Simulation summary

formula & symmetry & case & method & remark & result \\
\hline
zinc oxide (ZnO) & - & vacancy-N pair (V_Zn–N_O), charge 0, spin 1/2, about C1 symmetry, nucleus: O with 4 Zn at 1.92 to 1.99 Å, 2.79 Å from the atom with the most spin & hybrid DFT (HSE06) & this charge is never the stable one & isotropic hyperfine parameter a for ¹⁷O -0.07 MHz; b(¹⁷O) in A∥ = a + 2b -2.66 MHz; ¹⁷O quadrupolar coupling constant CQ -0.97 MHz; asymmetry parameter η 0.46; spin density integrated over the atom's Voronoi cell 0.012 electrons; p-orbital spin population in the atom's PAW sphere 0.011 electrons \\
the reaction MoO(CH3)Cl2* → MoOCl2* + CH3* on Mo(110) & - & - & harmonic transition-state theory on optB88-vdW//rev-vdW-DF2 & the same calculation in rev-vdW-DF2 missed its lab check on barriers; a bond is so stretched that an adsorbate may be little more than its pieces; the barrier may be far too high, as the path may not begin at the reactant's lowest pose; further bonds break past the saddle & log10 of the forward rate constant in s⁻¹ at 200 °C 8.9; log10 of the forward rate constant in s⁻¹ at 300 °C 9.5; log10 of the forward rate constant in s⁻¹ at 400 °C 10.0 \\
amorphous InGaZnO4 of low density (4.75 g/cm³) & - & H atom (neighbours In at 2.28 Å (which has 5 O); nearest O at 1.90 and 2.48 Å) with the most spin in its sphere at an O vacancy holding two H (charge +1; as two H on metals; the missing O was bonded to 2 In and 1 Ga; nearest metals Ga at 1.7 Å, In at 2.0 Å, In at 2.4 Å, Ga at 3.3 Å and Zn at 3.9 Å) & HSE06 on r2SCAN geometries & a learned potential made the glass; the structure isn't a minimum in HSE06; this form is never the stable one in HSE06 & site-projected s spin magnetisation (PAW sphere) 0.284 electrons \\
nitrogen-on-oxygen substitutional defect in amorphous indium-gallium-zinc oxide (In:Ga:Zn molar ratio of 2:1:2) & - & on O site, pre-defect bond distances 1.96 Å to Zn and 2.10/2.18/2.33 Å to In & HISS & a learned potential made the glass; not checked against measurements, and a related check on crystals missed; a single hole may be bound too weakly; one site in one model; may include the glass's own relaxation & (0/1-) defect level below the bottom of the conduction band 0.73 eV; (0/1-) defect level above the top of the valence band 2.56 eV \\
fluorine-on-oxygen substitutional defect in amorphous indium-gallium-zinc oxide (In:Ga:Zn molar ratio of 4:2:3) & - & O position, pre-defect bond distances (Å): 1.82 (Ga), 1.97 (Zn), 2.02 (Zn), 2.26 (In) & hybrid DFT (HSE06) & a learned potential made the glass; not checked against measurements; one site in one model & ΔE for filling V_O with ½F2 (q = 0 → +1, EF = E_CBM, negative if favorable) -4.46 eV; ΔE for filling V_O with ½F2 (q = +2 → +1, EF = E_CBM, negative if favorable) -3.98 eV \\
aluminum nitride (AlN) & - & vacancy-Ga pair (V_Al–Ga_Al), at the energy minimum of the migration path & DFT (r2SCAN) & a rival form or path lies close; not checked against measurements & V_rel (q = -3, EF = VBM) 8.6 Å³; relaxation volume (charge state -3, electron reservoir at the CBM) -11.6 Å³ \\
silicon (Si) & - & Fe-Zn pair (Fe_i–Zn_Si), charge 0, spin 2, about Cs symmetry, nucleus: Si with 3 Si at 2.34 to 2.35 Å, 1 Zn at 2.43 Å and 1 Fe at 2.74 Å, 2.74 Å from the atom with the most spin & PBEsol on HSE06 geometries & the isotropic part lacks core polarization & isotropic ²⁹Si hyperfine parameter A_iso -14.4 MHz; anisotropic HF interaction constant b for ²⁹Si (defined by A∥ = a + 2b) -1.97 MHz \\
copper (Cu) & No. 225 & isolated 0.72 nm thick (100) slab, thickness: 4 atomic layers, adsorbate: H (ordered, top side only), coverage: 7.8 atoms/nm² & PBEsol on rescaled r2SCAN geometries & not checked against measurements & adsorption energy per H atom relative to ½ H2 (negative = bound, no ZPE) -0.34 eV \\